## rhombohedral C1 Ni3 (space group R-3c, No. 167)
r2SCAN results
Ni 3d PDOS at EF (states/eV/Ni atom): 0.70
C 2p PDOS at EF (states/eV/C atom): 0.31

## hexagonal Ce1 Ga1 Ni1 (space group P-62m, No. 189)
r2SCAN results
Ce 5d PDOS at EF (states/eV/Ce atom): 0.43
Ce 4f PDOS at EF (states/eV/Ce atom): 1.11
Ni 3d PDOS at EF (states/eV/Ni atom): 0.12
Ga 4s PDOS at EF (states/eV/Ga atom): 0.010
Ga 4p PDOS at EF (states/eV/Ga atom): 0.15